At the LAK level, the (010) face of Cs₂BeO₂ (C2/m) (11.7 Å thick) shows an ionization energy of 3.00 eV.
At the r²SCAN+rVV10 level, the (100) surface of MgC2 (P42/mnm) (3.9 Å film) shows a surface energy of 1.21 J/m2.
At the r²SCAN+rVV10 level, a neutral Co vacancy in Ti4CoZn3 (P4/mmm) (32-atom cell) (remark: doubtful: a missing or small moment may come from starting with too little spin, or none) shows a density of states within about 0.4 eV of the Fermi level of 0.833 states/eV per atom.
At the hybrid DFT (HSE06) level, LiTlHgTe₂ (C2/m) shows a shortest distance between two atoms of 2.800 Å.
According to HSEsol, BaSr2Nb2O8 (R3m) (remark: doubtful: it includes the strain energy of another functional's geometry) has an energy of mixing from Ba3Nb2O8 and Sr3Nb2O8 in the R-3m structure of 16.86 meV/atom.
According to hybrid DFT (HSE06), the (110) face of YCuP (I4₁md) (6.9 Å thick) has a density of states within about 0.2 eV of the Fermi level of 0.333 states/eV per atom.
At the PET-MAD-S 1.6 (machine-learned potential) level, a Pt(Ir) center in rutile iridium oxide (1/8 substitution) shows a substitution energy of 1.17 eV.
According to DFT-PBEsol, a neutral Naᵢ center in Na₅H₄F (R3̄m) (pure-element reservoirs, 30-atom supercell) has a defect formation energy of 3.07 eV.